compound  functional  remark  result
a single Ni adatom on Nb(110)  RPBE  the same calculation in r2SCAN+rVV10 missed its lab check on barriers  minimum activation energy for surface diffusion by hopping 0.380 eV
a single Al adatom on Ni(111) under 1.5% of biaxial compression  r2SCAN+rVV10  not checked against measurements  minimum activation energy for surface diffusion by hopping 0.073 eV
adsorbed W monomer on Pt(111) stretched biaxially by 3%  r2SCAN+rVV10  not checked against measurements; the adatom is metastable, as it's lower once it enters or rearranges the surface; the slab's magnetism may be an artefact  minimum activation energy for surface diffusion by hopping 0.611 eV
a single Sn adatom on monolayer 1T-SnS2  PBEsol  the same calculation in r2SCAN+rVV10 missed its lab check on barriers  minimum activation energy for surface diffusion by hopping 0.347 eV
one cobalt adatom on a 1×1 commensurate copper overlayer two atomic layers thick on Ru(0001)  PBEsol  not checked against measurements; the added element's arrangement is assumed  minimum activation energy for surface diffusion by hopping 0.134 eV; barrier for replacement of a surface-layer atom by the adatom (exchange process) 0.212 eV
a single C adatom on monolayer 1T-PtSe2  rev-vdW-DF2  the same calculation in r2SCAN+rVV10 missed its lab check on barriers; the adatom is metastable, as it's lower once it enters or rearranges the surface; it may sink or react before it hops  minimum activation energy for surface diffusion by hopping 1.670 eV
a single Zn adatom on Ge(100)-(2×1), with one H on each dimer atom  PBEsol  the same calculation in r2SCAN+rVV10 missed its lab check on barriers  minimum activation energy for surface diffusion by hopping 0.236 eV; ΔE_hop, second easiest direction 0.261 eV
adsorbed Ag monomer on Co(0001) stretched biaxially by 3%  r2SCAN+rVV10  not checked against measurements  minimum activation energy for surface diffusion by hopping 0.049 eV
a single Bi adatom on Rh(111)  r2SCAN+rVV10  this method missed its lab check on barriers; the slab's magnetism may be an artefact  minimum activation energy for surface diffusion by hopping 0.178 eV
single tungsten adatom on Al(111) whose surface layer is a quarter Pb  r2SCAN+rVV10  not checked against measurements; a lower route may have been missed; the adatom is metastable, as it's lower once it enters or rearranges the surface; it may sink or react before it hops; the added element's arrangement is assumed  minimum activation energy for surface diffusion by hopping 0.859 eV; barrier for replacement of a surface-layer atom by the adatom (exchange process) 0.627 eV
a single O adatom on monolayer 1T-PtS2  rev-vdW-DF2  the same calculation in r2SCAN+rVV10 missed its lab check on barriers  minimum activation energy for surface diffusion by hopping 2.270 eV
adsorbed Co monomer on compressively strained Ir(111) (1.5%, biaxial)  RPBE  not checked against measurements  minimum activation energy for surface diffusion by hopping 0.185 eV
one Ag adatom on Si(111):F (one F on each surface Si)  r2SCAN+rVV10  this method missed its lab check on barriers; may depend on the cell and k-mesh; an idealized termination  minimum activation energy for surface diffusion by hopping 0.159 eV
adsorbed Ti monomer on compressively strained Mo(110) (3%, biaxial)  PBEsol  not checked against measurements  minimum activation energy for surface diffusion by hopping 0.289 eV
single Fe adatom on bare CoSi2(111), ending in a Si-Co-Si trilayer  r2SCAN+rVV10  this method missed its lab check on barriers  minimum activation energy for surface diffusion by hopping 1.748 eV
atomic Si on a single HfSe2 sheet (1T polytype, isolated adatom)  PBEsol  the same calculation in r2SCAN+rVV10 missed its lab check on barriers  minimum activation energy for surface diffusion by hopping 0.606 eV